Simulation summary

compound & symmetry & case & method & Bader charge of the Ca atom (defect charge -1) [e] \\
\hline
ordered Ga0.75Al0.25P & P-43m & Ca at the Al position, alloy with ordered site occupancies & DFT (r2SCAN) & 1.40 \\